Calculated properties

| Crystal | Symmetry | System | Theory | Cell length a [angstrom] | c [angstrom] | ⟨d⟩ from the doped site to its 3 NNs [angstrom] | Change in average atomic volume [%] |
|---|---|---|---|---|---|---|---|
| Ta2N | P-31m | Na substituting for Ta, 1 in 18 | r2SCAN | 5.295 | 4.926 | 2.247 | 0.349 |